Computed values

Mg3Cu3S4Te2 (space group P3m1), at 2 GPa by PBEsol → density of states within about 0.4 eV of the Fermi level 0.522 states/eV per atom
Ni4Mn3Cu (space group Fmm2) by AM05 → density of states within about 0.4 eV of the Fermi level 1.128 states/eV per atom, spin polarisation near the Fermi level -12.39 %, largest spin moment on one atom 3.314 μB
BaSrIr2Ge6 (space group Amm2) by r2SCAN → density of states within about 0.4 eV of the Fermi level 0.372 states/eV per atom, highest zone-centre vibration of the computed cell 237.6 cm⁻¹, energy of mixing from BaIrGe3 and SrIrGe3 in the I4mm structure 2.218 meV/atom
Cu3AuIn8 (space group Pm-3m) by rMS-RPBEl → density of states within about 0.4 eV of the Fermi level 0.318 states/eV per atom
YHfSb (space group I4/mmm) by r2SCAN → density of states within about 0.4 eV of the Fermi level 0.885 states/eV per atom, highest zone-centre vibration of the computed cell 182.8 cm⁻¹
Ta3Li2 (space group I4/mmm) by LDA (VWN) → density of states within about 0.4 eV of the Fermi level 0.775 states/eV per atom
Ba3FeBi2O9 (space group P-3m1), at 3 GPa by HSE06 → density of states within about 0.4 eV of the Fermi level 0.059 states/eV per atom, spin polarisation near the Fermi level -38.18 %, largest spin moment on one atom 4.099 μB
FeB-type TiB by LDA → density of states within about 0.4 eV of the Fermi level 0.563 states/eV per atom